r2SCAN meta-GGA predicts that Hf2WMo3N6 (space group P3m1) (P = 4.5 GPa) has a cell length a of 2.910 angstrom, a lattice constant c of 17.12 angstrom, a density of 12.07 g/cm³, a mean nearest-neighbour (NN) spacing of 2.195 angstrom, a minimum distance from W to its nearest neighbors of 2.183 angstrom and a maximum distance from W to its first-shell neighbors of 2.195 angstrom.
DFT (PBE) predicts that K9Fe2Sn2 (space group Cmcm) has a maximum atom-resolved spin moment of 2.850 μB.
DFT-LDA gives a 2D slab of CrGaBr6 an ionization potential (IP) of 6.65 eV.
r2SCAN meta-GGA gives SnSiO4 (space group F-43m) a cell volume per atom of 22.2 Å³/atom.
r2SCAN meta-GGA gives a sheet of TaS2 (+4% biaxial strain in its plane) (remark: without LO-TO splitting) a highest Γ-point phonon frequency of 388 cm^-1.
PET-OMat-S (machine-learned potential) gives Cd2SSe (space group P3m1) a minimum optical phonon frequency ω_min at the Γ point (imaginary modes negative) of 39.46 cm^-1.
r2SCAN meta-GGA predicts that NaCuRe2O8 (space group I-4) has a cell volume per atom of 14.7 Å³/atom.
PET-OMat-S (machine-learned potential) predicts that Nb3AlC2N2 (space group Cm) has a shear modulus (VRH average) of 108.2 GPa, a modulus of elasticity (Hill average) of 282.9 GPa, a polycrystalline Poisson's ratio ν (Hill average) of 0.307, a longitudinal sound speed in the polycrystalline material of 7.608 km/s, a transverse acoustic velocity vT in polycrystalline form of 4.011 km/s and a ΘD (elastic) of 599.6 K.
MACE-MPA-0+D3(BJ) (machine-learned potential) gives LiIO3 (space group P63) (-1% biaxial strain in the (0001) plane) a ΔE vs. the undeformed cell of 1.051 meV/atom and a ⟨σ∥⟩ (tension positive) of -1.322 GPa.
DFT (PBE) gives Sc2Ta2Al3 (space group P6/mmm) (remark: doubtful: it includes the strain energy of another functional's geometry) a heat of formation of -0.33 eV/atom.
DFT (PBE) gives a sheet of Sb2S3 (+0.8% biaxial strain in its plane) a CBM depth below vacuum of 4.48 eV.
DFT (PBEsol) predicts that NaAgHgTe2 (space group P-4m2) has a cell length a of 4.654 angstrom, a lattice constant c of 6.821 angstrom, a density of 6.594 g/cm³ and a mean nearest-neighbour (NN) spacing of 2.880 angstrom.
optB86b-vdW predicts that 1T-HfSe2 (biaxial ε∥ = -3%, (0001) plane) (remark: without LO-TO splitting) has a highest Γ-point phonon frequency of 229 cm^-1.
DFT (PBEsol) gives AlTaO4 (space group P1) (Cm order with 62% unlike pairs) an energy relative to the ordered Cmc21 structure of -70.63 meV/atom.
DFT (PBE) gives Pb2HfTiO6 (space group P21/c) a reciprocal of the direction-averaged inverse hole effective mass of 0.612 m_e.
TPSS predicts that a 2D slab of TiSn2S6 (+1.5% equibiaxial in-plane strain) has a CBM depth below vacuum of 5.90 eV.
PBE0@PBE gives W2Se3Te (space group P3m1) a theoretical minimum direct band gap of 2.390 eV.
DFT-LDA predicts that YScLa2O6 (space group P-3m1) has a theoretical energy band gap of 1.70 eV.
PET-OMat-S (machine-learned potential) gives Cd4SeSTe2 (space group Pm) (+2.4% biaxial strain in the (001) plane, other dimensions held) a ΔE vs. the undeformed cell of 9.890 meV/atom and a ⟨σ∥⟩ (tension positive) of 1.956 GPa.
DFT (PBEsol) predicts that Si2GeSn (space group P-4m2) (biaxial ε∥ = -1%, (110) plane) has a ΔE vs. the undeformed cell of 1.995 meV/atom and a ⟨σ∥⟩ (tension positive) of -1.279 GPa.
PET-OMat-S (machine-learned potential) gives TaCo2Ag (space group P4/mmm) a shear modulus (VRH average) of 92.48 GPa, a modulus of elasticity (Hill average) of 240.9 GPa, an elastic stiffness constant C11 of 293.3 GPa, an elastic stiffness constant C12 of 126.0 GPa, an elastic stiffness constant C13 of 173.1 GPa and an elastic stiffness constant C33 of 307.8 GPa.
MACE-MPA-0 (machine-learned potential) predicts that Hf2ZrNbO8 (space group Pmm2) (uniaxial [001] strain of +1.2%) has a ΔE vs. the undeformed cell of 1.404 meV/atom and an axial stress under uniaxial loading (tensile positive) of 3.246 GPa.
DFT (PBE) gives AlN (space group F-43m) (+2% strain along the [001] axis, no transverse cell relaxation) a mean nearest-neighbour (NN) spacing of 1.919 angstrom, a minimum distance from Al to its nearest neighbors of 1.919 angstrom and a maximum distance from Al to its first-shell neighbors of 1.919 angstrom.
PW91 predicts that D022 VAl3 (space group I4/mmm) (remark: doubtful) has a DOS near EF (about ±0.2 eV) of 0.207 states/eV per atom.